[r²SCAN+D3(BJ)-ATM] HfZr2Au3Ag3Zn3 (Imm2) (remark: doubtful: it includes the strain energy of another functional's geometry): mixing enthalpy with respect to F-43m HfAuAgZn and F-43m ZrAuAgZn = -0.454 meV/atom